Computed values

We ran HSE06-D3(BJ)//r2SCAN+rVV10 on a neutral S atom on C's site in H-covered 4H-SiC(000-1) (0.98 nm² cell) (remark: r2SCAN+rVV10 missed its lab check; a state is metallic, and so sensitive to the k-mesh; its electronic state is in doubt) and found that its segregation energy from the fifth atomic layer to the top atomic layer, with that site's H gone to the gas as ½ H2 (negative if favourable) is -2.26 eV.
When HfCuSi (space group Pnma) (r2SCAN structure, axes b < a < c) is calculated with HSE06, the average Fermi velocity is 5.06 ×10⁵ m/s.
When the reaction O-H* + Ru(EtCp)(dmpd) → O-Ru(EtCp)* + Hdmpd (Ru(EtCp)(dmpd) = (2,4-dimethylpentadienyl)(ethylcyclopentadienyl)ruthenium) at a full inhibitor layer of butylphosphonic acid (bound by BuPO3H2 + OH* → PC4H10O3* + H2O; 3.4 per nm²) on amorphous SiO2 film surface with an areal OH density of 4.1/nm² (1.45 nm² cell, gas at 10 Pa) is calculated with transition-state theory on optB88-vdW//r2SCAN+rVV10 (remark: not checked against measurements; from a constrained structure, not a true saddle; one patch of a glass that a learned potential made; the slab has a lower form; with estimated vibrations), the log10 k_fwd (k_fwd in s⁻¹, adsorbed reactant) at 250 °C is -18.5.
When an In atom (with a share of the trapped electrons; neighbours O at 2.20, 2.21, 2.26 and 2.32 Å; nearest metal In at 3.08 Å; 5.86 Å from the defect) at interstitial H (charge -1; as a hydroxyl; nearest metals Zn at 2.6 Å, In at 2.7 Å, In at 2.8 Å, Zn at 2.9 Å and In at 3.1 Å) in amorphous In-Zn-O with In:Zn = 2:1 is calculated with LAK on r2SCAN geometries (remark: such values missed their lab check, which had only other elements; a learned potential made the glass; it may ionize in a larger cell; metals trap two of the electrons, and in HSE06 such forms are almost never as stable as charge +1), the indium-115 quadrupolar coupling C_Q is 315 MHz and the quadrupolar asymmetry is 0.67.
When an N atom (in C4H12N2Sn; bonded to 2 C and Sn) of reacted Sn(NMe2)4 (split into C4H12N2Sn (on W) and 2 × C2H6N (on W)) on clean W(110) surface (coverage 0.88 per nm²) is calculated with r2SCAN+rVV10 (remark: other products may be lower), the min. N-C bond distance is 1.44 Å, the maximum N–C bond length is 1.45 Å, the interatomic distance between bonded N and Sn atoms is 2.08 Å and the z − z(top heavy atom of the adsorbate-free surface) is 4.3 Å.
We ran transition-state theory on optB88-vdW//r2SCAN+rVV10 on the reaction [C6H5N]H* + Ru(EtCp)(dmpd) → [C6H5N]Ru(EtCp)* + Hdmpd (Ru(EtCp)(dmpd) = (2,4-dimethylpentadienyl)(ethylcyclopentadienyl)ruthenium) at a full inhibitor layer of aniline (bound by aniline → C6H6N* + ½ H2; 1.9 per nm²) on bare Ru(0001) (1.57 nm² cell, gas at 10 Pa) (remark: not checked against measurements; with estimated vibrations) and found that its log10 k_fwd (k_fwd in s⁻¹, adsorbed reactant) at 250 °C is -3.5.
When an ordered monolayer of the carboxylic acid C13H26O2 (R-COOH → RCOO* + H*, R = dodecyl, H* on a surface anion) on clean α-Al2O3(0001) surface (2.56 molecules per nm², 1 per cell) is calculated with rev-vdW-DF2 (remark: this kind of calculation missed its lab check; such changes were mostly too negative), the ΔΦ (vacuum level shift, no band bending) is -0.22 eV.
We ran r2SCAN on an In atom (bonded to 6 O at 2.12 to 2.36 Å) in amorphous 3:1:1 indium-gallium-zinc oxide (defect-free, quenched sample 3) (remark: such values missed their lab check, which had only other elements; a learned potential made the glass) and found that its indium-115 quadrupolar coupling C_Q is -211 MHz and its quadrupolar asymmetry is 0.19.